Calculated properties

formula & theory & remark & result \\
\hline
single Bi atom adsorbed at a close-packed step of Rh(100) & PBEsol & the same calculation in r2SCAN+rVV10 missed its lab check on barriers & diffusion barrier for hops on the terrace above the step 0.892 eV; edge-diffusion activation barrier at the lower step edge (hop mechanism) 0.504 eV; energy barrier for an adatom at the upper step edge to hop down to the lower terrace 1.299 eV; ES barrier for descent by hopping, E_saddle(step) − E_saddle(terrace) 0.466 eV; interlayer diffusion barrier by the exchange (push-out) mechanism, from the upper step edge 1.611 eV; step-edge (Ehrlich–Schwoebel) barrier for interlayer exchange, descent saddle minus terrace saddle 0.778 eV \\
one Rh adatom at the triangular-microfaceted B step of the Ir(111) surface & PBEsol & the same calculation in r2SCAN+rVV10 missed its lab check on barriers & diffusion barrier for hops on the terrace above the step 0.251 eV; edge-diffusion activation barrier at the lower step edge (hop mechanism) 0.748 eV; energy barrier for an adatom at the upper step edge to hop down to the lower terrace 0.470 eV; ES barrier for descent by hopping, E_saddle(step) − E_saddle(terrace) 0.062 eV; interlayer diffusion barrier by the exchange (push-out) mechanism, from the upper step edge 0.810 eV; step-edge (Ehrlich–Schwoebel) barrier for interlayer exchange, descent saddle minus terrace saddle 0.402 eV \\
one Pt adatom at the triangular-microfaceted B step of the Hf(0001) surface & RPBE & the same calculation in r2SCAN+rVV10 missed its lab check on barriers & diffusion barrier for hops on the terrace above the step 0.329 eV; interlayer diffusion barrier by the exchange (push-out) mechanism, from the upper step edge 0.852 eV; step-edge (Ehrlich–Schwoebel) barrier for interlayer exchange, descent saddle minus terrace saddle 0.470 eV \\
lone Pt adatom at a square-microfaceted A step on Ag(111) & RPBE & the same calculation in r2SCAN+rVV10 missed its lab check on barriers; the adatom is metastable, as it's lower once it enters or rearranges the surface & diffusion barrier for hops on the terrace above the step 0.085 eV; edge-diffusion activation barrier at the lower step edge (hop mechanism) 0.503 eV; energy barrier for an adatom at the upper step edge to hop down to the lower terrace 0.818 eV; ES barrier for descent by hopping, E_saddle(step) − E_saddle(terrace) 0.624 eV; interlayer diffusion barrier by the exchange (push-out) mechanism, from the upper step edge 0.092 eV; step-edge (Ehrlich–Schwoebel) barrier for interlayer exchange, descent saddle minus terrace saddle -0.102 eV \\